Simulation summary

[MACE-MPA-0 (machine-learned potential)] ordered Mg0.5Zn0.375Hg0.125Se0.25Te0.75 (Cm, No. 8): volume = 31 Å³ per atom
[PBEsol] B3 AlP (110), 15.5-Å-thick slab: theoretical smallest direct gap = 1.588 eV [expt.: bulk AlP (F-43m): smallest direct gap 3.62 eV]
[LDA] SnHfO4 (Cmmm, No. 65), biaxially strained by +1.6% in the (100) plane (tetragonal {110}): theoretical widest gap near the Fermi level = 1.865 eV, theoretical gap between filled and empty levels = 1.865 eV
[r²SCAN] ordered HgSe0.8Te0.2 (100) (I-4m2, No. 119), 4.4-Å-thick slab: mean distance to the nearest neighbour = 2.616 Å, distance between the film's outermost nuclei = 3.054 Å, shortest distance between two atoms = 2.590 Å
[optB88-vdW] MoTi2Si6 (C222, No. 21), neutral missing Mo atom, 36-atom simulation cell, with respect to the elemental phases (remark: doubtful: it includes the strain energy of another functional's geometry): defect formation energy = 3.5 eV
[r²SCAN] Hf5CN4 (R-3m, No. 166), neutral interstitial O atom, 30-atom supercell: largest shift of a host atom = 0.327 Å
[PBEsol] ordered Mg0.5Cd0.5Te (P3m1, No. 156), Sb substitutional on Te (next to 3 Cd and 1 Mg), substituted fraction x = 1/18: substitution energy = 1.8 eV
[HSE06] ReNa2I6, two-dimensional crystal: ionization potential = 7.0 eV
[PET-OMAD-S (machine-learned potential)] ordered InSe0.5S0.5 (P-6m2, No. 187), neutral native S interstitial, 32-atom simulation cell, with respect to the elemental phases (remark: doubtful: it includes the strain energy of another functional's geometry): defect formation energy = -0.1 eV
[PBE] tetragonal WSi2: density of states within about 0.4 eV of the Fermi level = 0.140 states/eV per atom
[PBEsol] AlGa2PAs2 (100) (I-4m2, No. 119), 4.0-Å-thick slab: electron affinity = 3.8 eV
[HSE06@PBE] hexagonal GaN (10-10), 11.0-Å-thick slab: theoretical band gap = 2.9 eV [expt.: bulk GaN (2H, P63mc): band gap 3.4 eV]
[PET-OMat-S (machine-learned potential)] ordered Ba0.2Ca0.8 (I4/m, No. 87): highest zone-centre vibration of the computed cell = 144.5 cm⁻¹
[PBE] Cu3Co (001) (C2/c, No. 15), 5.3-Å-thick slab: work function = 4.4 eV
[r²SCAN] L12 Ti3Au: density of states within about 0.2 eV of the Fermi level = 1.466 states/eV per atom
[PBE] CaGe2 (P63mc, No. 186): density of states within about 0.4 eV of the Fermi level = 0.117 states/eV per atom